r2SCAN+rVV10 run on bare Si0.5Ge0.5(100), with buckled dimers (p(2×2)), surface Ge atom (bonded to Si and 2 Ge, and to O of the adsorbate; 0.6 Å below the adsorbate-free surface's top heavy atom) beside intact adsorbed O3, coverage 0.82 per nm² (remark: one random arrangement of the alloy; at best metastable, as a reacted form is lower) finished: d(Ge–Si) = 2.42 angstrom, internuclear distance of the germanium-germanium bond = 2.44 angstrom, Ge–O bond length to the adsorbate = 1.87 angstrom